[r²SCAN] CaCuO2 (space group Cmcm, orthorhombic): width of the largest phonon bandgap = 16 cm⁻¹